First-principles data

Formula	Symmetry	System	Functional	Result	measured
triclinic SrCa₂CuF₈	P-1, no. 2	-	DFT-r2SCAN	a 3.955 Å; unit cell dimension b 5.481 Å; unit-cell parameter c 7.741 Å	-
bcc iron	Im-3m, no. 229	-	DFT-PBEsol	a 2.788 Å	a = 2.866 Å (α (bcc), 298 K)
monoclinic Bi₅SbS₄Te₅	Cm, no. 8	-	r²SCAN+D3(BJ)	a 20.40 Å; unit cell dimension b 4.209 Å; unit-cell parameter c 13.78 Å; cell angle beta (conventional cell) 128.5 deg	-
trigonal NaInTiF₆	P312, no. 149	-	DFT-HSE06	a 5.723 Å	-
monoclinic La₄Sn₂O	P2₁/m, no. 11	-	DFT-r2SCAN	a 6.755 Å; unit cell dimension b 6.959 Å; unit-cell parameter c 9.707 Å	-
monoclinic Sr₂In₃	C2/m, no. 12	Hg dopant on an In site (9-fold site), 1 out of 18	DFT-r2SCAN	a 11.10 Å; unit cell dimension b 11.21 Å; unit-cell parameter c 5.211 Å; average bond length at the dopant site (9 nearest neighbors) 3.340 Å; volume change per atom -0.277 %	-
cubic HfPdCuGa	F-43m, no. 216	-	DFT-r2SCAN	a 6.272 Å; density 11.26 g/cm³; mean nearest-neighbour distance 2.716 Å; shortest interatomic distance 2.716 Å	-
orthorhombic Ca₂MgPAs	Cmc2₁, no. 36	-	DFT-r2SCAN	a 4.218 Å; unit cell dimension b 15.94 Å; unit-cell parameter c 7.287 Å	-